Computed values

Within transition-state theory on PBEsol, one Fe adatom at the A step of Pd(111), the step with a square microfacet (remark: the same calculation in r2SCAN+rVV10 missed its lab check on barriers; the adatom is metastable, as it's lower once it enters or rearranges the surface; the prefactor is assumed, and may be tenfold off) is found to have a rate constant k(25 °C) per path for descent of the step by the exchange mechanism of 3.6e+10 s⁻¹ and a rate constant k(100 °C) per path for descent of the step by the exchange mechanism of 8.9e+10 s⁻¹.
Within transition-state theory on RPBE with PBEsol's prefactor, a single Sn atom adsorbed at a close-packed step of V(110) (remark: the same calculation in r2SCAN+rVV10 missed its lab check on barriers; the prefactor is assumed, and may be tenfold off) is found to have a rate constant k(25 °C) per path for descent of the step by the exchange mechanism of 2.6e+07 s⁻¹, a rate constant k(100 °C) per path for descent of the step by the exchange mechanism of 2.1e+08 s⁻¹, a rate constant k(250 °C) per path for descent of the step by the exchange mechanism of 2.4e+09 s⁻¹ and a rate constant k(400 °C) per path for descent of the step by the exchange mechanism of 9.1e+09 s⁻¹.
a single Cr atom adsorbed at a close-packed step of Rh(100) was studied in transition-state theory on PBEsol (remark: the same calculation in r2SCAN+rVV10 missed its lab check on barriers; functionals disagree on its spin; the prefactor is assumed, and may be tenfold off), where its rate constant k(25 °C) per path for descent of the step by the exchange mechanism equals 5400 s⁻¹, its rate constant k(100 °C) per path for descent of the step by the exchange mechanism equals 340000 s⁻¹, its rate constant k(250 °C) per path for descent of the step by the exchange mechanism equals 3.8e+07 s⁻¹ and its rate constant k(400 °C) per path for descent of the step by the exchange mechanism equals 5.3e+08 s⁻¹.
one Ag adatom at the A step of Ti(0001), the step with a square microfacet was studied in transition-state theory on r2SCAN+rVV10 with PBEsol's prefactor (remark: this method missed its lab check on barriers; the prefactor is assumed, and may be tenfold off), where its rate constant k(25 °C) per path for descent of the step by the exchange mechanism equals 410000 s⁻¹, its rate constant k(100 °C) per path for descent of the step by the exchange mechanism equals 8.5e+06 s⁻¹, its rate constant k(250 °C) per path for descent of the step by the exchange mechanism equals 2.7e+08 s⁻¹ and its rate constant k(400 °C) per path for descent of the step by the exchange mechanism equals 1.9e+09 s⁻¹.